{"formula": "TiSiO4", "sg": "P2", "xc": "revPBE", "remark": "doubtful", "hole mass (harmonic mean over directions) [m_e]": 2.233}
{"formula": "HfZrNbN3", "sg": "Imm2", "case": "+1.5% (100) biaxial strain", "xc": "DFT-PBE", "volume [Å³ per atom]": 11.8}
{"formula": "ZrPtS2Se2", "sg": "P2/m", "xc": "rev-vdW-DF2", "hole mass (harmonic mean over directions) [m_e]": 0.458}
{"formula": "ScNbGe2Te2", "sg": "P4mm", "xc": "DFT-r2SCAN", "density of states within about 0.2 eV of the Fermi level [states/eV per atom]": 0.306}